Calculations on a freestanding 1.21-nm-diameter nanowire oriented along the [110] direction of titanium(III) nitride (space group No. 225) (36 atoms per repeat, as Ti18N18) with PBEsol on rescaled r²SCAN geometries yield a largest atomic magnetic moment of 0.53 μB, a lowest atomic magnetic moment (negative if opposed to the largest) of -0.53 μB and a net sum of the atomic magnetic moments (per 36-atom cell) of 0.04 μB.
With r2SCAN, we obtain for a freestanding 0.94-nm-diameter nanowire oriented along the [111] direction of molybdenum (space group No. 229) (12 atoms per repeat) (remark: magnetic here, unlike the bulk, perhaps spuriously; functionals differ widely on its moments; another spin state competes) a largest atomic magnetic moment of 0.12 μB, a lowest atomic magnetic moment (negative if opposed to the largest) of -0.01 μB and a net sum of the atomic magnetic moments (per 12-atom cell) of 0.75 μB.
Calculations on a free-standing 1.05 nm thick (110) film of RuAl (space group Pm-3m) (5 atomic layers, with 7.9 F atoms/nm² adsorbed in an ordered layer on the top face) with PBEsol on rescaled r²SCAN geometries (remark: functionals differ widely on its moments) yield a largest atomic magnetic moment of 0.00 μB.
Calculations on a freestanding 0.41-nm-diameter nanowire oriented along the [110] direction of tantalum monophosphide (space group No. 109) (4 atoms per repeat, as Ta2P2) with PBEsol on rescaled r²SCAN geometries yield a largest atomic magnetic moment of 0.59 μB, a lowest atomic magnetic moment (negative if opposed to the largest) of -0.58 μB and a net sum of the atomic magnetic moments (per 4-atom cell) of 0.01 μB.
With PBEsol on rescaled r²SCAN geometries, we obtain for a freestanding 0.63-nm-diameter nanowire oriented along the [001] direction of titanium monoaluminide (space group No. 123) (indices of the four-atom cell, 8 atoms per repeat, as Al4Ti4) a largest atomic magnetic moment of 1.02 μB, a lowest atomic magnetic moment (negative if opposed to the largest) of -0.02 μB and a net sum of the atomic magnetic moments (per 8-atom cell) of 3.02 μB.
Calculations on a freestanding 0.45-nm-diameter nanowire oriented along the [010] direction of titanium monosilicide (space group No. 62) (4 atoms per repeat, as Ti2Si2) with RPBE on rescaled r²SCAN geometries (remark: a lower magnetic state may have been missed) yield a largest atomic magnetic moment of 1.12 μB, a lowest atomic magnetic moment (negative if opposed to the largest) of 0.00 μB and a net sum of the atomic magnetic moments (per 4-atom cell) of 2.24 μB.
With PBEsol on rescaled r²SCAN geometries, we obtain for a substrate-free layer, 3.14 nm thick, parallel to the (100) plane of IrAl (space group No. 221) (21 atomic layers, both faces Al-terminated) a largest atomic magnetic moment of 0.11 μB, a lowest atomic magnetic moment (negative if opposed to the largest) of 0.00 μB and a net sum of the atomic magnetic moments (per 21-atom cell) of 0.46 μB.
With PBEsol, we obtain for cleavage along a (0001) plane doped with Cu at Co sites in cobalt metal (space group No. 194) (4.78 Cu per nm² or 1 per 4 primitive cells of the plane, neutral cell, cut between atomic planes 1.98 Å apart) a largest atomic magnetic moment (at a rigid opening of 2.2 Å) of 1.76 μB and a largest atomic magnetic moment (rigidly separated, far apart) of 1.75 μB.
With PBEsol on rescaled r²SCAN geometries, we obtain for a freestanding 1.33-nm-diameter nanowire oriented along the [0001] direction of tungsten monocarbide (space group No. 187) (38 atoms per repeat, as W19C19) (remark: partly reconstructed from the ideal cut; functionals differ widely on its moments) a largest atomic magnetic moment of 0.00 μB.
With PBEsol on rescaled r²SCAN geometries, we obtain for a freestanding 0.78-nm-diameter nanowire oriented along the [110] direction of scandium trialuminide (space group No. 221) (16 atoms per repeat, as Al12Sc4) (remark: functionals differ widely on its moments; its moments gain little, and may vanish with more k-points) a largest atomic magnetic moment of 0.00 μB.
Calculations on a freestanding 1-nm-diameter nanowire oriented along the [0001] direction of osmium (space group No. 194) (24 atoms per repeat) with PBEsol on rescaled r²SCAN geometries (remark: functionals differ widely on its moments) yield a largest atomic magnetic moment of 0.00 μB.
With PBEsol on rescaled r²SCAN geometries, we obtain for a freestanding 0.47-nm-diameter nanowire oriented along the [10-10] direction of elemental ruthenium (space group No. 194) (6 atoms per repeat) a largest atomic magnetic moment of 0.69 μB, a lowest atomic magnetic moment (negative if opposed to the largest) of 0.05 μB and a net sum of the atomic magnetic moments (per 6-atom cell) of 2.86 μB.
With r2SCAN, we obtain for cleavage along a (111) plane doped with Ge at Si sites in elemental silicon (space group No. 227) (1.95 Ge per nm² or 1 per 4 primitive cells of the plane, neutral cell, cut between atomic planes 2.36 Å apart) a largest atomic magnetic moment (at a rigid opening of 1.4 Å) of 0.12 μB, a largest atomic magnetic moment (at a rigid opening of 2.2 Å) of 0.29 μB and a largest atomic magnetic moment (rigidly separated, far apart) of 0.31 μB.
Calculations on a substrate-free layer, 0.45 nm thick, parallel to the (100) plane of rhodium aluminide (space group No. 221) (3 atomic layers, both faces Al-terminated) with RPBE on rescaled r²SCAN geometries (remark: the relaxation wasn't fully converged; functionals differ widely on its moments) yield a largest atomic magnetic moment of 0.26 μB, a lowest atomic magnetic moment (negative if opposed to the largest) of 0.04 μB and a net sum of the atomic magnetic moments (per 3-atom cell) of 0.34 μB.
With PBEsol on rescaled r²SCAN geometries, we obtain for a freestanding 0.78-nm-diameter nanowire oriented along the [110] direction of niobium monophosphide (space group No. 109) (14 atoms per repeat, as Nb7P7) a largest atomic magnetic moment of 0.38 μB, a lowest atomic magnetic moment (negative if opposed to the largest) of -0.01 μB and a net sum of the atomic magnetic moments (per 14-atom cell) of 1.02 μB.
With RPBE on rescaled r²SCAN geometries, we obtain for a free-standing 1.24 nm thick (111) film of Cu (space group Fm-3m) (6 atomic layers, with 9 O atoms/nm² adsorbed in an ordered layer on the top face) (remark: functionals differ widely on its moments) a largest atomic magnetic moment of 0.00 μB.
With RPBE on rescaled r²SCAN geometries, we obtain for a freestanding 0.49-nm-diameter nanowire oriented along the [111] direction of columbium (space group No. 229) (3 atoms per repeat) (remark: functionals differ widely on its moments) a largest atomic magnetic moment of 0.00 μB.
With RPBE on rescaled r²SCAN geometries, we obtain for a free-standing 1.08 nm diameter [100] nanowire of CoSi (space group P213) (38 atoms per repeat, as Co19Si19) (remark: functionals differ widely on its moments) a largest atomic magnetic moment of 0.83 μB, a lowest atomic magnetic moment (negative if opposed to the largest) of -0.09 μB and a net sum of the atomic magnetic moments (per 38-atom cell) of 4.96 μB.
Calculations on cleavage fracture on (110) planes in titanium trialuminide (space group No. 139) (D022 structure, cut between atomic planes 1.35 Å apart, with Al outermost on one side and Ti and Al on the other) with r2SCAN (remark: r2SCAN probably overstates the clean faces' magnetism) yield a largest atomic magnetic moment (at a rigid opening of 1.9 Å) of 0.66 μB, a largest atomic magnetic moment (at a rigid opening of 2.6 Å) of 0.77 μB, a largest atomic magnetic moment (at a rigid opening of 3.6 Å) of 0.82 μB and a largest atomic magnetic moment (rigidly separated, far apart) of 0.84 μB.
Calculations on a freestanding 0.47-nm-diameter nanowire oriented along the [110] direction of nickel monoaluminide (space group No. 221) (6 atoms per repeat, as Al3Ni3) with r2SCAN (remark: magnetic here, unlike the bulk, perhaps spuriously; functionals differ widely on its moments; its moments gain little, and may vanish with more k-points) yield a largest atomic magnetic moment of 0.19 μB, a lowest atomic magnetic moment (negative if opposed to the largest) of 0.00 μB and a net sum of the atomic magnetic moments (per 6-atom cell) of 0.39 μB.
With r²SCAN on rescaled PBEsol geometries, we obtain for a freestanding 0.64-nm-diameter nanowire oriented along the [110] direction of platinum (space group No. 225) (6 atoms per repeat) a largest atomic magnetic moment of 0.54 μB, a lowest atomic magnetic moment (negative if opposed to the largest) of 0.48 μB and a net sum of the atomic magnetic moments (per 6-atom cell) of 3.06 μB.
With RPBE on rescaled r²SCAN geometries, we obtain for a free-standing 1.1 nm thick (111) film of Rh (space group Fm-3m) (5 atomic layers, with 8 O atoms/nm² adsorbed in an ordered layer on the top face) (remark: functionals differ widely on its moments) a largest atomic magnetic moment of 0.00 μB.
With PBEsol on rescaled r²SCAN geometries, we obtain for a freestanding 0.56-nm-diameter nanowire oriented along the [001] direction of titanium disilicide (space group No. 70) (with a the shortest axis and c the longest, 15 atoms per repeat, as Ti5Si10) (remark: partly reconstructed from the ideal cut) a largest atomic magnetic moment of 0.27 μB, a lowest atomic magnetic moment (negative if opposed to the largest) of -0.04 μB and a net sum of the atomic magnetic moments (per 15-atom cell) of 0.31 μB.
Calculations on a free-standing 1.2 nm diameter [100] nanowire of CoSi2 (space group Fm-3m) (48 atoms per repeat, as Co16Si32) with RPBE on rescaled r²SCAN geometries (remark: functionals differ widely on its moments; its moments gain little, and may vanish with more k-points) yield a largest atomic magnetic moment of 0.00 μB.
With r2SCAN, we obtain for a substrate-free layer, 0.68 nm thick, parallel to the (110) plane of iridium (space group No. 225) (5 atomic layers) (remark: magnetic here, unlike the bulk, perhaps spuriously; functionals differ widely on its moments) a largest atomic magnetic moment of 0.34 μB, a lowest atomic magnetic moment (negative if opposed to the largest) of 0.02 μB and a net sum of the atomic magnetic moments (per 5-atom cell) of 1.14 μB.
With r2SCAN, we obtain for cleavage through a sheet of interstitial H in the (10-10) plane of AlN (space group P63mc) (wurtzite structure, 3.24 H per nm² or 1 per 2 primitive cells of the plane, neutral cell, cut between atomic planes 1.79 Å apart, with Al and N outermost on both sides) a largest atomic magnetic moment (at a rigid opening of 0.25 Å) of 0.30 μB, a largest atomic magnetic moment (at a rigid opening of 0.45 Å) of 0.29 μB, a largest atomic magnetic moment (at a rigid opening of 0.65 Å) of 0.28 μB, a largest atomic magnetic moment (at a rigid opening of 0.9 Å) of 0.26 μB, a largest atomic magnetic moment (at a rigid opening of 1.4 Å) of 0.23 μB and a largest atomic magnetic moment (at a rigid opening of 2.2 Å) of 0.19 μB.
Calculations on a freestanding 0.64-nm-diameter nanowire oriented along the [111] direction of cobalt monoaluminide (space group No. 221) (14 atoms per repeat, as Al7Co7) with PBEsol (remark: a lower magnetic state may have been missed) yield a largest atomic magnetic moment of 0.70 μB, a lowest atomic magnetic moment (negative if opposed to the largest) of -0.03 μB and a net sum of the atomic magnetic moments (per 14-atom cell) of 4.42 μB.
Calculations on a freestanding 0.57-nm-diameter nanowire oriented along the [010] direction of platinum monosilicide (space group No. 62) (6 atoms per repeat, as Pt3Si3) with r2SCAN (remark: magnetic here, unlike the bulk, perhaps spuriously; another spin state competes) yield a largest atomic magnetic moment of 0.07 μB, a lowest atomic magnetic moment (negative if opposed to the largest) of 0.01 μB and a net sum of the atomic magnetic moments (per 6-atom cell) of 0.20 μB.